[rev-vdW-DF2] HCO on ruthenium(10-15) with a chd precoverage of 1.2 per nm², 1.69 nm² cell, chd: 1,3-cyclohexadiene: q_ads (Bader) = -0.85 e, ΔΦ (after minus before adsorption) = -0.07 eV, maximum harmonic vibrational wavenumber of the adsorbate = 1940 cm⁻¹
[rev-vdW-DF2] CH3C(CH)CH3 on Al/Ru-terminated RuAl(110): q_ads (Bader) = -0.70 e, work function change upon adsorption at one adsorbate per 1.01 nm² = -0.40 eV, maximum harmonic vibrational wavenumber of the adsorbate = 3007 cm⁻¹
[rev-vdW-DF2] BH3 on F-precovered Ir(211) (12.8 F/nm²), cell cross-section 1.09 nm^2 (remark: the layer rearranges into a higher form than its reference, and a lower one may exist): q_ads (Bader) = 0.20 e, ΔΦ (after minus before adsorption) = 0.11 eV, maximum harmonic vibrational wavenumber of the adsorbate = 1953 cm⁻¹